Computed values

Formula  System  Functional  Remark  Result
Si(111) with every top Si atom bearing a single H  etch step (*Si)GeH2Cl + HF(g) + H2O(g) → *SiH + GeH2ClF(g) + H2O(g) (HF breaking the last Ge-Si back bond, with H2O as the proton's relay), 1.15 nm² cell  rev-vdW-DF2//r2SCAN+rVV10  r2SCAN+rVV10 missed its lab check on barriers  E_a from the adsorbed state 1.83 eV; E_TS relative to the separated reactants 1.07 eV; reverse activation barrier relative to the adsorbed products 1.54 eV
dehydrated a-SiO₂ (1.4 free OH nm⁻², strained and exposed Si)  reaction SiH3Me → SiH2Me* + H* (opening one of the surface's Si-O bonds; SiH3Me = methylsilane), 1.45 nm² cell  HSE06-D3(BJ)//r2SCAN+rVV10  r2SCAN+rVV10 missed its lab check on barriers; one patch of a glass that a learned potential made; the slab has a lower form  activation barrier relative to the adsorbed state 0.30 eV; apparent activation energy relative to the separated reactants -0.23 eV
otherwise H-passivated Si(110) surface  reaction Si2H5* → SiH* + SiH4(g) (elimination from an adsorbed fragment; the group's SiH3 leaves with one of its own H atoms) at two bonded surface atoms (Ge-Si2H5 and Ge-H), 1.25 nm² cell  ωB97M-V//r2SCAN+rVV10 with a CCSD(T) cluster correction  not checked against measurements; no saddle was found  barrier height 2.20 eV